DFT results

We ran r2SCAN on Mg2CuIn (space group Amm2) and found that its C_abs/V of a small sphere in water (400–700 nm) is 9.6 μm²/μm³ and its C_abs/V of a small sphere in water (700–1350 nm) is 3.0 μm²/μm³.

When MgBe2TeO6 (space group C2/c) is calculated with r2SCAN, the computed energy band gap is 3.14 eV.

When Rb2GeOTeSe (space group C2/m) is calculated with r2SCAN+rVV10, the Ge–O nearest-neighbor distance is 1.85 Å, the Ge–Se nearest-neighbor distance is 2.29 Å, the Ge–Te nearest-neighbor distance is 2.52 Å, the Rb–Se nearest-neighbor distance is 3.33 Å and the Rb–O nearest-neighbor distance is 3.44 Å.

We ran r2SCAN+rVV10 on C12H14CaN8 (space group P2_1/c) and found that its E_above_hull is 163 meV/atom, its cohesive energy per atom is 4.89 eV atom⁻¹ and its ρ_calc is 1.47 g/cm^3.

We ran r2SCAN + spin-orbit coupling on K2CeSe3 (space group C2/m) and found that its spin-orbit-induced spin splitting in the valence band is 0.00 meV, its valence-band spin-splitting coefficient α is 0.00 eV Å, its energy separation of the spin-split conduction bands is 0.00 meV and its conduction band spin splitting parameter α_c is 0.00 eV Å.

When Zr2Ni (space group C2/m) is calculated with r2SCAN, the elastic stiffness constant C11 is 142 GPa, the elastic stiffness constant C12 is 72.7 GPa, the elastic stiffness constant C13 is 105 GPa, the elastic stiffness constant C22 is 187 GPa, the elastic stiffness constant C23 is 99.5 GPa and the elastic stiffness constant C33 is 174 GPa.

When Ba2CaIn2Bi4 (space group C2/m) is calculated with r2SCAN+rVV10, the In–Bi nearest-neighbor distance is 2.94 Å, the Ca–Bi nearest-neighbor distance is 3.29 Å and the Ba–Bi nearest-neighbor distance is 3.65 Å.

We ran HSE06 on HfSnO4 (space group Cmmm) and found that its computed energy band gap is 4.12 eV.

When La5Sn2Sb (space group I4/mcm) is calculated with r2SCAN, the avg. Bader vol. (La) is 28.8 Å3, the avg. Bader vol. (Sn) is 39.0 Å3 and the avg. Bader vol. (Sb) is 45.8 Å3.

We ran r2SCAN on ScCo6Si6 (space group P6/mmm) and found that its elastic stiffness constant C11 is 391 GPa, its elastic stiffness constant C12 is 110 GPa, its elastic stiffness constant C13 is 91.3 GPa, its elastic stiffness constant C33 is 560 GPa and its elastic stiffness constant C44 is 123 GPa.

We ran r2SCAN+rVV10 on Li3BiI6 (space group C2) and found that its cell volume per atom is 33.3 Å^3/atom.

We ran r2SCAN on Ir2ZrAl (space group P4/mmm) and found that its Ir–Al nearest-neighbor distance is 2.61 Å and its Ir–Zr nearest-neighbor distance is 2.86 Å.

When Li3CdSi (space group Cmcm) is calculated with r2SCAN, the intraband plasma frequency is 4.09 eV, the rms band velocity at the Fermi level is 7.56 ×10⁵ m/s, the resistivity–mean free path product (ρλ) is 23.7 ×10⁻¹⁶ Ω m², the lowest free-carrier plasma energy is 3.41 eV, the Drude plasma energy (maximum over directions) is 4.39 eV and the resistivity–mean free path product along the best axis is 21.3 ×10⁻¹⁶ Ω m².

When Co2Ni3 (space group C2/m) is calculated with r2SCAN, the avg. Bader vol. (Co) is 10.6 Å3 and the avg. Bader vol. (Ni) is 10.9 Å3.

We ran r2SCAN on Ta4AlGeC2 (space group P-6m2) and found that its reflectance at 450 nm is 45 %, its reflectance at 550 nm is 46 %, its reflectance at 633 nm is 56 % and its reflectance at 650 nm is 57 %.

We ran r2SCAN on BaTaTeO6 (space group P-31c) and found that its daylight transmittance of a 10 nm film is 87 %, its spectral width of the indefinite-permittivity range is 0.61 eV and its ⟨ε_2^inter⟩ (800–2500 nm) is 0.00.